First-principles data

r2SCAN meta-GGA predicts that AgAuZnSiTe4 (I-4) has a frequency of the lowest Γ-point optical mode (negative values denote imaginary frequencies) of 22.37 cm-1.

PET-OMat-S (machine-learned potential) predicts that Ga5Al3Sb6As2 (Cm) has a frequency of the lowest Γ-point optical mode (negative values denote imaginary frequencies) of 42.91 cm-1.

PET-OMat-S (machine-learned potential) gives CoRhAl4 (Cmmm) a frequency of the lowest Γ-point optical mode (negative values denote imaginary frequencies) of -40.16 cm-1.

HSE06+D3(BJ) gives C20H14F4O4 (P-1) (under an applied pressure of 2 GPa) a frequency of the lowest Γ-point optical mode (negative values denote imaginary frequencies) of 41.00 cm-1.